DFT results

AgHg3SbO6 [R-3c]
functional: r2SCAN
dNN(Sb–O): 2.00 Å
dNN(Hg–O): 2.03 Å
dNN(Ag–O): 2.55 Å

AgSbOSe [P4/nmm]
functional: r2SCAN
dNN(Sb–O): 2.28 Å
dNN(Ag–Ag): 2.76 Å
dNN(Ag–Se): 2.78 Å

C15 TaCr2
functional: r2SCAN
dNN(Cr–Cr): 2.44 Å
dNN(Ta–Cr): 2.86 Å

Y3SbO3 [C2/m]
functional: r2SCAN
dNN(Y–O): 2.19 Å
dNN(Y–Sb): 3.17 Å

LiPaPt2P2 [P-3m1]
functional: r2SCAN
dNN(Pt–P): 2.37 Å
dNN(Li–Pt): 2.84 Å
dNN(Pa–P): 2.98 Å

Cs2LiAcBr6 [P21/c]
functional: r²SCAN+rVV10
dNN(Li–Br): 2.72 Å
dNN(Ac–Br): 3.00 Å
dNN(Cs–Br): 3.68 Å

Pd5Pt2In2 [C2/m]
functional: r2SCAN
dNN(Pd–In): 2.70 Å
dNN(Pt–In): 2.72 Å

CrNi6Ag [P4/mmm]
functional: r2SCAN
dNN(Cr–Ni): 2.48 Å
dNN(Ni–Ni): 2.48 Å
dNN(Ni–Ag): 2.54 Å

Pt2NiGe [P4/mmm]
functional: r2SCAN
dNN(Pt–Ge): 2.68 Å
dNN(Pt–Ni): 2.68 Å

AgGaMo2O8 [P-3m1]
functional: r2SCAN
dNN(Mo–O): 1.71 Å
dNN(Ga–O): 1.95 Å
dNN(Ag–O): 2.54 Å

Cu2Au6Ge [C2/m]
functional: r2SCAN
dNN(Au–Ge): 2.68 Å
dNN(Cu–Au): 2.72 Å

YNi5Al [Pnma]
functional: r2SCAN
dNN(Ni–Ni): 2.33 Å
dNN(Ni–Al): 2.45 Å
dNN(Y–Ni): 2.71 Å

TaPd12Ga3 [P4/mmm]
functional: r2SCAN
dNN(Pd–Ga): 2.67 Å
dNN(Pd–Pd): 2.74 Å
dNN(Ta–Pd): 2.74 Å

KPd2Sb2 [C2/m]
functional: r²SCAN+rVV10
dNN(Pd–Sb): 2.63 Å
dNN(K–Pd): 3.41 Å

Rh3Pt3Sn2 [Pmmm]
functional: r2SCAN
dNN(Rh–Sn): 2.76 Å
dNN(Rh–Pt): 2.78 Å
dNN(Pt–Pt): 2.80 Å

RbLiU2Se5 [I4/mcm]
functional: r²SCAN+rVV10
dNN(Li–Se): 2.48 Å
dNN(U–Se): 2.83 Å
dNN(Rb–Se): 3.57 Å

Ti2Mo4Al3C3 [C2/c]
functional: r2SCAN
dNN(Mo–C): 2.09 Å
dNN(Ti–C): 2.11 Å
dNN(Mo–Al): 2.79 Å

CuInO3 [R3m]
functional: r2SCAN
dNN(Cu–O): 1.84 Å
dNN(In–O): 2.16 Å

SrNiZn2 [Cmcm]
functional: r2SCAN
dNN(Ni–Zn): 2.46 Å
dNN(Sr–Ni): 3.00 Å

CaP3 [C2/m]
functional: r2SCAN
dNN(P–P): 2.19 Å
dNN(Ca–P): 2.91 Å

Ta2VMo3 [P4/mmm]
functional: r2SCAN
dNN(V–Mo): 2.69 Å
dNN(Ta–Mo): 2.76 Å

CdBiSb [P3m1]
functional: r²SCAN+rVV10
dNN(Cd–Sb): 3.00 Å
dNN(Bi–Sb): 3.09 Å

Ba2ZnThTe5 [Cmc21]
functional: r²SCAN+rVV10
dNN(Zn–Te): 2.58 Å
dNN(Th–Te): 3.08 Å
dNN(Ba–Te): 3.41 Å

Fe2Pd5Pt5 [C2/m]
functional: r2SCAN
dNN(Fe–Pt): 2.69 Å
dNN(Fe–Pd): 2.71 Å
dNN(Pd–Pt): 2.71 Å
dNN(Pt–Pt): 2.71 Å